Task: estimate the BLYP result for Cr substituting for W (Cr_W) (4-fold site) in La2W3O12 [C2/c, #15] (1 in every 6 substituted) (remark: doubtful: it includes the strain energy of another functional's geometry).
Answer: substitutional energy 1.68 eV

Task: estimate the optB88-vdW result for TiCrP [P-62m, #189].
Answer: ΔEf -0.93 eV per atom

Task: estimate the optPBE-vdW result for Sc5GeTe4 [I4/m, #87].
Answer: density of electronic states g(E) within roughly 0.2 eV on either side of the Fermi level 0.654 states/eV per atom

Task: estimate the r2SCAN+SOC result for Os2B3(10-10) surface [P6_3/mmc, #194] (slab thickness = 10.1 Å).
Answer: vacuum work function 5.18 eV

Task: estimate the WC result for ordered MgS0.5Te0.5(11-20) surface [R3m, #160] (slab thickness = 8.5 Å).
Answer: E_vac − E_VBM 5.79 eV

Task: estimate the hybrid DFT (HSE06) result for Ge substituting for As (Ge_As) (site 1 of 2) in ordered AlP0.375As0.25Sb0.375 [Cm, #8] (1 in every 4 substituted).
Answer: calculated widest DOS gap near the Fermi level EF 1.122 eV and calculated HOMO-LUMO energy gap ΔEHL 0.000 eV

Q: What does SevenNet-0 (machine-learned potential) give for Rh3Ru5 [P2/m, #10]?
A: The bulk modulus is 274 GPa.

Task: estimate the optB88-vdW result for BaSc2S3 [P-3m1] (remark: without LO-TO splitting).
Answer: highest optical phonon frequency at Γ 304 cm^-1

Task: estimate the DFT (r2SCAN) result for I substituting for Te (I_Te) (site 1 of 3) in Zn7S4Te3 [R3m, #160] (1 in every 9 substituted).
Answer: calculated HOMO-LUMO energy gap ΔEHL 0.000 eV

Task: estimate the OFR2 result for Ga2AlP3 [F222, #22].
Answer: density of electronic states g(E) within roughly 0.4 eV on either side of the Fermi level 0.316 states/eV per atom

Q: What does SCAN give for Mg substituting for Ti (Mg_Ti) (13-fold site) in ordered Zr0.5Ti1.5Ru [P4/mmm, #123] (1 in every 12 substituted)?
A: The density of electronic states g(E) within roughly 0.4 eV on either side of the Fermi level is 0.701 states/eV per atom.

Task: estimate the rSCAN result for Mg4CdBeS3Te3 [Cm, #8] (remark: doubtful: it includes the strain energy of another functional's geometry).
Answer: enthalpy of mixing ΔH_mix from the Cm end members Cd5BeS3Te3 and Mg5BeS3Te3 12.32 meV atom⁻¹

Task: estimate the DFT (r2SCAN) result for a neutral Zn-on-Sc antisite (site 3 of 3) in Sc6ZnGeN8 [P-42m] (32-atom cell).
Answer: mean radial displacement of the defect's first coordination shell (positive outward) -0.036 Å and maximum displacement of a host atom from its unrelaxed position 0.048 Å

Task: estimate the DFT (r2SCAN) result for ZrNiGe(100) surface [Pnma, #62] (slab thickness = 9.8 Å).
Answer: ⟨dNN⟩ 2.468 Å, extent of the slab's atomic coordinates along the surface normal 9.372 Å and minimum nearest-neighbour distance 2.300 Å

Task: estimate the DFT (r2SCAN) result for Y substituting for In (Y_In) in cubic InN (1 in every 16 substituted).
Answer: calculated widest DOS gap near the Fermi level EF 0.232 eV and calculated HOMO-LUMO energy gap ΔEHL 0.232 eV
In experiments on undoped InN (zincblende, F-43m), the band gap is 0.61 eV (direct).

Q: What does MACE-MPA-0 (machine-learned potential) give for Zr8Ga3Co [P422, #89]?
A: The transverse acoustic velocity vT in polycrystalline form is 2.089 km s⁻¹ and the Debye temperature derived from elastic moduli is 258.1 K.